{"compound": "vacant O site in amorphous InGaZnO4 (3 K/ps quench)", "system": "number of atoms: 168, sample index: 7", "method": "HSE06 (relaxed in HSE06)", "remark": "a learned potential made the glass; not checked against measurements; the RPA puts such levels lower in energy", "transition level below conduction band (+2/0, between each charge's most stable site) [eV]": 0.20}